Simulation summary

crystal & symmetry & system & functional & remark & result \\
\hline
wurtzite BeO & - & diffusion of the S(O)-Vac(O) complex, path: the lowest for long-range travel within one plane, charge +2 & PBEsol & not checked against measurements & migration barrier Em 2.39 eV \\
In0.5Ga0.5As(110) (clean surface) & - & O atom (bonded to O, and to Ga of the surface) of intact adsorbed O3, areal coverage of 0.69 per square nanometer & HSE06 ΔSCF on r2SCAN+rVV10 geometries & its lab check passed, but had no case like this; the alloy is an ordered stand-in; at best metastable, as a reacted form is lower; less sure, as electrons probably drifted into a level that the hole pulls down & O 1s core ionization energy (relative to the vacuum level of the surface with no adsorbate, calibrated using one experimental peak) 535.70 eV \\
SiC & P6_3mc, no. 186 & tantalum on the silicon sublattice at the Si core of a basal 90° Shockley partial, 4H polytype, Burgers vector 1/3⟨1-100⟩, line along ⟨11-20⟩, glide plane (0001), core structure: glide set, with the double-period reconstruction, one defect per 12.3 Å of line & HSE06 on r2SCAN geometries & not checked against measurements & equilibrium charge state q at the dislocation core for EF = E_VBM + Eg/2 1 e; ground-state charge of the defect in bulk material away from the dislocation, EF at the middle of the band gap 1 e; (+1/0) transition level above the bulk valence band maximum for the defect at the dislocation core 1.95 eV; ε(+1/0) − E_VBM in the bulk 2.51 eV; ε(0/-1) − E_VBM in the bulk 3.13 eV \\
Zn2SnO4 & P4122 & interstitial Ti & HSE06 & a lower state may be missing; less sure for a partly filled d or f shell; the host's gap may be too narrow; the guest may have taken a host atom's site; this method missed its lab check & (4+/3+) level relative to the valence band maximum 2.26 eV; (4+/3+) level's depth below the conduction band minimum 1.05 eV \\